Calculated properties

[r2SCAN meta-GGA] Cu15ZnAl4 (P4/mmm): elastic constant (C11) = 174 GPa, elastic constant (C12) = 135 GPa, elastic constant (C13) = 142 GPa, elastic constant (C33) = 171 GPa, elastic constant (C44) = 99.3 GPa, elastic constant (C66) = 92.6 GPa
[r2SCAN meta-GGA] Ca2PdCu (Fm-3m, no. 225): interband ε2 (0.5 eV) = 6.1, interband ε2 (0.75 eV) = 10, interband ε2 (1 eV) = 14, interband ε2 (1.25 eV) = 28, interband ε2 (1.5 eV) = 28, interband ε2 (2 eV) = 7.0
[r2SCAN meta-GGA] Tl3Ag(SeO4)2 (P-3m1, no. 164): energy above hull = 13 meV/atom, cohesive energy = 3.44 eV/atom, density = 6.98 g/cm³, formation energy with spin-orbit coupling = -0.761 eV/atom
[r2SCAN meta-GGA] Fe6CoGe (R-3m, no. 166): electrons per atom (filled shells, Fe 3d) = 6.8, band centre from the Fermi level (filled shells, Fe 3d) = -2.76 eV, electrons per atom (filled shells, Co 3d) = 7.7, band centre from the Fermi level (filled shells, Co 3d) = -2.93 eV, electrons per atom (filled shells, Ge 4s) = 1.5, band centre from the Fermi level (filled shells, Ge 4s) = -10.10 eV
[r2SCAN meta-GGA] YAu4 (I4/m, no. 87): states at the Fermi level per eV per atom of its element (Y 4d) = 0.60, states at the Fermi level per eV per atom of its element (Au 5d) = 0.051
[r2SCAN meta-GGA] Cs3TcH8 (I-42m): electron mass (in the ab plane) = 0.63 m_e, electron mass (along c) = 17 m_e
[r2SCAN meta-GGA] Nb2RuAl3 (P63/mmc): field gradient Vzz (Nb) = 1.37 ×10²¹ V/m², field gradient's asymmetry (Nb) = 0.00, quadrupole coupling size (Nb) = 10.6 MHz, highest NQR line (Nb) = 1.76 MHz, field gradient Vzz (Ru) = 0.64 ×10²¹ V/m², field gradient's asymmetry (Ru) = 0.00
[r2SCAN meta-GGA] Bi3NbO7 (P-1): electron effective mass = 1.50 electron masses
[r2SCAN meta-GGA] ZrNb2 (I4/mmm, no. 139): field gradient Vzz (Zr) = -7.11 ×10²¹ V/m², field gradient's asymmetry (Zr) = 0.00, quadrupole coupling size (Zr) = 30.3 MHz, highest NQR line (Zr) = 9.08 MHz, field gradient Vzz (Nb) = 5.04 ×10²¹ V/m², field gradient's asymmetry (Nb) = 0.00
[r2SCAN meta-GGA] TiMn4Ga (C2/m, no. 12): magnetic moment = 0.0 μB per atom
[r2SCAN+U] LiCdMoF6 (P-31c, no. 163): shear modulus = 26.5 GPa, Young's modulus = 70.8 GPa, Poisson ratio = 0.34, density = 4.74 g/cm³, hydrostatic bulk modulus = 71.5 GPa, universal anisotropy index = 1.1
[r2SCAN meta-GGA] IrPtP (F-43m, no. 216): states at Fermi level with spin-orbit coupling = 0.49 per eV per atom, cohesive energy with spin-orbit coupling = 5.30 eV/atom